DFT results

monoclinic zirconia (P2<sub>1</sub>/c, No. 14), (O<sub>i</sub> + O<sub>i</sub>) complex, charge +1, spin 1/2, about C1 symmetry, nucleus: Zr with 8 O at 2.05 to 2.83 Å, 2.83 Å from the atom with the most spin
functional: r²SCAN on HSE06 geometries
remark: the isotropic part lacks core polarization; in a test radical the isotropic part was over 25% off the all-electron value
⁹¹Zr dipolar hyperfine term T (A∥ = a<sub>iso</sub> + 2T): -2.66 MHz

ordered Hf<sub>0.5</sub>Zr<sub>0.5</sub>O<sub>2</sub> (Pc, No. 7), N<sub>i</sub>, polar orthorhombic phase, Hf and Zr in alternate (001) planes, charge -2, spin 1/2, about C1 symmetry, nucleus: Zr with 7 O at 2.08 to 2.49 Å and 1 N at 2.27 Å, 2.27 Å from the atom with the most spin
functional: DD-PBE0 on HSE06 geometries
remark: this charge is never the stable one; the isotropic part lacks core polarization
⁹¹Zr dipolar hyperfine term T (A∥ = a<sub>iso</sub> + 2T): -1.83 MHz